r2SCAN+U+rVV10 gives Mn7As10O18Br8 in P-1, No. 2 (remark: the magnetic order is undecided) a maximum local magnetic moment of 4.25 μB, a saturation magnetic polarisation Js of 0.07 T and an energy of the lowest non-ferromagnetic order relative to the ferromagnetic state of -3 meV per magnetic atom.

r²SCAN gives Ac4Ir6O19 in I23, No. 197 a maximum local magnetic moment of 0.60 μB, a saturation magnetic polarisation Js of 0.00 T and an energy of the lowest non-ferromagnetic order relative to the ferromagnetic state of -5 meV per magnetic atom.